According to PBEsol on r2SCAN+rVV10 geometries, a free-standing (201) slab of antipolar orthorhombic (Pbca) Hf0.5Zr0.5O2 with 12 cation layers (indexed with a = 10.0 Å, b = 5.2 Å, c = 5.1 Å, alternating Hf/Zr layers, no adsorbates) (remark: not checked against measurements) has a surface energy (mean of both faces) of 1.5 J/m2, an energy relative to the bulk monoclinic (P21/c) phase of 335.8 meV per cation, an energy of the crystal that it was cut from relative to the bulk monoclinic (P21/c) phase of 40.9 meV per cation and a magnitude of the difference between its faces' vacuum levels of 0.00 eV.